At the RPBE//rev-vdW-DF2 level, the reaction SiH2(CH3)2* → SiH(CH3)2* + H* on Ni(111) (remark: it probably has a faster way to split; no saddle was found on the path) shows an energy of the proposed path's top relative to the gas-phase reactant of 0.23 eV.
At the r2SCAN+rVV10 level, the band of the rock of CH3 bonded to N (the highest in wavenumber of 3 such; 2 modes per cell) at the reacting site after the step N-H* + HfCp(NMe2)3 → N-Hf(C5H5)(NMe2)2* + HNMe2 on β-Si₃N₄(0001) surface terminated with 6.0 NH₂ and 6.0 NH per nm² (1.5 nm² cell) (remark: such values missed their lab check in r2SCAN+rVV10; the product may have lower forms) shows a harmonic wavenumber (intensity-weighted mean) of 1265 cm-1.
According to B3LYP-D4/C-PCM, the third transition state in the aqueous cleavage of the Si-Si bond of SiF3-SiF3 (a cluster model of silicon) by water (3 further explicit waters, in pure water, associative path; at this point: Si-Si breaks) has a Si-Si distance (bond to the leaving group) of 3.264 Å and a magnitude of the imaginary frequency of 55 cm-1.
At the ωB97M-V/SMD//B3LYP-D4 level, the first intermediate along the aqueous acid-hydrolysis pathway, with H₃O⁺, for the Si-O bond of Si(OH)₂F-OSi(OH)₃ (SiO₂ cluster) (6 further explicit waters, etchant at 1 mol/L, associative path; at this point: adduct) shows a Si-O Wiberg bond order (bond to the leaving group) of 0.56, an intrinsic atomic orbital charge on the central Si of 1.93 e and an intrinsic atomic orbital charge on the leaving O of -1.04 e.
At the TASK level, a near-interfacial Al atom occupying one Si site in a stack of SiO₂ on the polar planes of 4H-SiC (0.6 Å into the 4H-SiC from interface 1, the Si face, (0001), of 4H-SiC against SiO2, at a site bonded to 3 C + 1 O) (remark: one site in one model; shallow levels aren't counted) shows a stable charge with the Fermi level at the VBM of 4H-SiC of 0.00 e and a stable charge with the Fermi level at the CBM of 4H-SiC of -1 e.
According to r2SCAN, the calcium–boron complex (Ca_Ga–B_Ga) in gallium nitride (GaN) (charge -1, Cs symmetry, local vibrational mode: the 8th highest of 8 found about its light atoms, in a phonon gap) (remark: its lab check passed, but had no case like this; the structure may be metastable in r2SCAN) has an isotope shift of the harmonic wavenumber (¹⁰B in place of ¹¹B at the defect's B) of 3.9 cm-1.
According to HSE06 + one-dimensional multiphonon theory, a sulfur substitutional on oxygen (S_O) in HZO (HfZrO₄) in Pc (on the O site with 2 Hf + 1 Zr neighbours at a mean 2.11 Å, net spin 0 μB at charge +2 and 1 μB at charge +1, in a metastable form at charge +1) (remark: a lower electronic state was found; one charge is never the lowest (negative U); the carrier changes its orbital on the way; one vibration describes it poorly; from an extrapolated curve; other routes probably dominate; such values missed their lab check badly, and real capture can be far faster) has a direct multiphonon capture cross-section at 300 K (electron capture at charge +2) of 6.9e-15 cm², a direct multiphonon capture cross-section at 150 K (electron capture at charge +2) of 1.4e-14 cm², a direct multiphonon capture cross-section at 450 K (electron capture at charge +2) of 4.6e-15 cm², a direct multiphonon capture coefficient at 300 K (electron capture at charge +2) of 6e-08 cm³/s and an activation energy of the capture cross-section near 300 K (electron capture at charge +2) of -0.03 eV.
According to HSE06, a lanthanum substitutional on hafnium (La_Hf) in hafnium silicate (HfSiO₄) in I4₁/amd (net spin 1 μB at charge 0 and 0 μB at charge -1) (remark: the carrier changes its orbital on the way; from an extrapolated curve; such barriers missed their lab check, and real ones can be far lower) has a classical capture barrier from the configuration-coordinate curves (hole capture at charge -1) of 0.03 eV.